Calculated properties

At the DFT-HSE06 level, W3MgN6 [R3m] shows a calculated direct band gap of 2.28 eV.